Simulation summary

Compound  Space group  Functional  Result
orthorhombic Fe6GaAl5  Cmmm  r²SCAN  shortest Fe–Fe distance 2.61 Å; nearest-neighbour Ga–Al distance 2.61 Å; shortest Al–Al distance 2.62 Å
tetragonal Na3Cl  P4/mmm  r²SCAN+rVV10  average Bader charge of Na 0.33 e; average Bader charge of Cl -0.99 e